Calculated properties

Calculations on the ligand transfer F* + Si(CH3)3(NMe2) → NMe2* + SiF(CH3)3, which hands NMe2 to a top Al atom (originally bonded to 2 O and 2 F) on fluorinated α-Al2O3(0001) with 10.2×10¹⁴ F/cm² (1.37 nm² surface cell) with RPBE//r2SCAN+rVV10 (remark: not checked against measurements; the starting site has a lower form) yield an adsorption energy before reaction (negative if bound) of 0.20 eV, a reaction energy (from the separated reactants to the separated products) of -0.13 eV, a reaction energy (from the separated reactants to the adsorbed products, before desorption) of 1.16 eV and a desorption energy of the gaseous product of -1.29 eV.

With HSE06-D3(BJ)//r2SCAN+rVV10 with a ωB97M-V cluster correction, we obtain for the reaction O-H* + In(acac)3 → O-In(acac)2* + Hacac (first ligand exchange) on α-cristobalite SiO2(101) surface with 4.9 single silanol groups/nm² (1.63 nm² supercell) (remark: not checked against measurements) an adsorption energy before reaction (negative if bound) of -1.57 eV, a reaction energy (from the separated reactants to the separated products) of -0.58 eV, a reaction energy (from the separated reactants to the adsorbed products, before desorption) of -1.52 eV and a desorption energy of the gaseous product of 0.94 eV.

Calculations on the etch step (*Ge)2(*GeF)GeF + NH3(g) → (*Ge)2(*GeF)Ge(NH2) + HF(g) (NH3 replacing F) on (2×1)-reconstructed Ge(100) surface with each dimer atom capped by a single F (1.28 nm² surface cell) with HSE06-D3(BJ)//r2SCAN+rVV10 with a ωB97M-V cluster correction (remark: not checked against measurements) yield an adsorption energy before reaction (negative if bound) of -0.75 eV, a reaction energy (from the separated reactants to the separated products) of 0.21 eV, a reaction energy (from the separated reactants to the adsorbed products, before desorption) of -0.41 eV and a desorption energy of the gaseous product of 0.62 eV.

With RPBE//r2SCAN+rVV10, we obtain for the etch step (*Si)2SiCl2 + Br(g) → (*Si)SiBrCl2 + *Si• (Br• breaking the Si-Si back bond; once the site has reacted with 1 Cl2) on Si(100)-(2×1), with one Cl on each dimer atom (1.18 nm² cell) (remark: not checked against measurements; includes the strain of a crowded layer; without the halogen atom's spin-orbit coupling) an adsorption energy before reaction (negative if bound) of -0.05 eV.

With HSE06-D3(BJ)//r2SCAN+rVV10, we obtain for the reaction AlCH3(g) + H* → AlH(CH3)* (insertion in a surface bond) at a surface Al atom on H-terminated AlN(0001) (0.75 ML H coverage, 1.00 nm² surface cell) (remark: not checked against measurements) an adsorption energy before reaction (negative if bound) of -3.39 eV and a reaction energy (from the separated reactants to the product) of -3.09 eV.

Calculations on the etch step (*Ge)2(*SiH)Ge• + IF5(g) → (*Ge)2(*SiH)GeF + IF4(g) (the dangling bond taking F from IF5) on Si0.5Ge0.5(100)-(2×1):H (one H per dimer atom) (1.22 nm² surface cell) with RPBE//r2SCAN+rVV10 (remark: not checked against measurements; one random arrangement of the alloy) yield an adsorption energy before reaction (negative if bound) of 0.18 eV.

Calculations on the etch step (*NH)2(*O)Si(OH) + HCl(g) → (*NH)2(*O)SiCl + H2O(g) (HCl replacing OH) on a-Si2N2O (1.7 NH2 nm⁻², 3.4 OH nm⁻², 3.4 NH nm⁻²) (cleavage of the 1.62 Å bond of the Si initially coordinated by O at 1.62 and 1.66 Å and N at 1.70 and 1.73 Å, cell area 1.18 nm²) with RPBE//r2SCAN+rVV10 (remark: not checked against measurements; a proton is already shared or passed in the adsorbed state; one patch of a glass that a learned potential made; one site of one small amorphous model; the surface is metastable, as it has a lower form) yield an adsorption energy before reaction (negative if bound) of -0.32 eV.

Calculations on the ligand transfer F* + Ga(NMe2)3 → NMe2* + GaF(NMe2)2, which hands NMe2 to a top In atom (originally bonded to 6 F) on InF3(01-12) (1.17 nm² surface cell) with HSE06-D3(BJ)//r2SCAN+rVV10 (remark: not checked against measurements) yield an adsorption energy before reaction (negative if bound) of -2.92 eV, a reaction energy (from the separated reactants to the adsorbed products, before desorption) of -2.14 eV and a reaction energy (from the separated reactants to the separated products, in the surface's lowest form found) of -0.47 eV.

Calculations on the etch step SF6(g) → F (on 2 Zr) + SF5 (on 1 O and 1 Zr) (SF6 breaking its S-F bond) on clean m-ZrO2(001) (1.07 nm² surface cell) with r2SCAN+rVV10 (remark: not checked against measurements; the surface is metastable, as it has a lower form) yield an adsorption energy before reaction (negative if bound) of -0.44 eV and a reaction energy (from the separated reactants to the product) of -3.29 eV.

Calculations on the reaction NH3(g) → NH2* + H* (dissociative adsorption) at two bonded surface atoms (bare C and bare C) on diamond (110) (H-terminated apart from the reacting site) (1.07 nm² surface cell) with HSE06-D3(BJ)//r2SCAN+rVV10 (remark: not checked against measurements) yield an adsorption energy before reaction (negative if bound) of -0.24 eV and a reaction energy (from the separated reactants to the product) of -2.14 eV.

With rev-vdW-DF2//r2SCAN+rVV10, we obtain for the reaction AlEt3 → AlEt2* + Et* (dissociative adsorption) on clean TiN(100) (1.16 nm² surface cell) (remark: not checked against measurements) an adsorption energy before reaction (negative if bound) of -1.90 eV, a reaction energy (from the separated reactants to the product) of -0.68 eV and a reaction energy (from the separated reactants to the product, at the best site found) of -0.99 eV.

Calculations on the ligand transfer F* + AlCl2(CH3) → Cl* + AlFCl(CH3), which hands Cl to a top Si atom (originally bonded to 3 N and 1 F) on (0001) face of beta-Si3N4 bearing 6.0 fluorine atoms and 6.0 NH per square nanometer (1.50 nm² surface cell) with HSE06-D3(BJ)//r2SCAN+rVV10 (remark: not checked against measurements) yield an adsorption energy before reaction (negative if bound) of -0.99 eV, a reaction energy (from the separated reactants to the separated products) of 0.31 eV, a reaction energy (from the separated reactants to the adsorbed products, before desorption) of -0.69 eV and a desorption energy of the gaseous product of 1.00 eV.

Calculations on the etch step Br2(g) → Br and Br, at the surface (Br2 breaking its Br-Br bond) on hexagonal La2O3(0001) surface, bare (1.20 nm² surface cell) with RPBE//r2SCAN+rVV10 (remark: not checked against measurements) yield an adsorption energy before reaction (negative if bound) of -0.30 eV and a reaction energy (from the separated reactants to the product) of -0.08 eV.

With RPBE//r2SCAN+rVV10, we obtain for the reaction N-H* + TiCl4 → N-TiCl3* + HCl (first ligand exchange) on GaN(10-10) slab whose top Ga atoms each carry one NH2 and whose top N atoms each carry one H (0.99 nm² supercell) (remark: not checked against measurements) an adsorption energy before reaction (negative if bound) of -0.18 eV, a reaction energy (from the separated reactants to the separated products) of 0.48 eV, a reaction energy (from the separated reactants to the adsorbed products, before desorption) of 0.45 eV and a desorption energy of the gaseous product of 0.03 eV.

With r2SCAN+rVV10, we obtain for the ligand transfer F* + Al(C2H5)3 → C2H5* + AlF(C2H5)2, which hands C2H5 to a top La atom (originally bonded to 9 F) on LaF3(0001) (1.33 nm² surface cell) (remark: not checked against measurements) an adsorption energy before reaction (negative if bound) of -1.70 eV, a reaction energy (from the separated reactants to the separated products) of 0.83 eV, a reaction energy (from the separated reactants to the adsorbed products, before desorption) of -0.50 eV and a desorption energy of the gaseous product of 1.33 eV.

With ωB97M-V//r2SCAN+rVV10, we obtain for the ligand transfer F* + BF2Cl → Cl* + BF3, which hands Cl to a top Hf atom (originally bonded to 6 F) on HfF4(100) (1.52 nm² surface cell) (remark: not checked against measurements) an adsorption energy before reaction (negative if bound) of -0.84 eV, a reaction energy (from the separated reactants to the separated products) of -0.42 eV, a reaction energy (from the separated reactants to the adsorbed products, before desorption) of -0.72 eV and a desorption energy of the gaseous product of 0.30 eV.